{"compound": "SrCd2 (110)", "space_group": "Imma", "system": "t_film = 6.4 Å", "method": "DFT-HSE06", "specific surface energy [J m-2]": 0.69}
{"compound": "CoPt2Ni3", "space_group": "Cm", "system": "(010) surface, 6.6 Å film", "method": "HISS", "remark": "doubtful: it includes the strain energy of another functional's geometry", "specific surface energy [J m-2]": 1.90}
{"compound": "In2BiO5 (100)", "space_group": "C2/c", "system": "t_film = 10.3 Å", "method": "DFT-PBEsol", "remark": "doubtful: the cells may differ in a second way, such as a distortion that only some of them made, so their differences needn't come from the stated change", "specific surface energy [J m-2]": 1.07}
{"compound": "TiV5", "space_group": "Cmmm", "system": "(100) surface, 6.5 Å film", "method": "r2SCAN+D3(BJ)-ATM", "specific surface energy [J m-2]": 2.77}
{"compound": "ScCoFeGe2", "space_group": "I-4m2", "system": "(100) surface, 3.9 Å film", "method": "DFT (LDA)", "remark": "doubtful: it includes the strain energy of another functional's geometry", "specific surface energy [J m-2]": 1.91}
{"compound": "VWAsP (010)", "space_group": "Pmn21", "system": "t_film = 17.1 Å", "method": "DFT-HSE06", "remark": "doubtful: it includes the strain energy of another functional's geometry", "specific surface energy [J m-2]": 2.20}
{"compound": "ZnAlNO (100)", "space_group": "Pca21", "system": "t_film = 8.2 Å", "method": "r2SCAN+D3(BJ)-ATM", "specific surface energy [J m-2]": 1.87}
{"compound": "ordered PbS0.75Se0.25 (010)", "space_group": "P21/m", "system": "t_film = 10.5 Å", "method": "DFT-PBEsol", "specific surface energy [J m-2]": 0.47}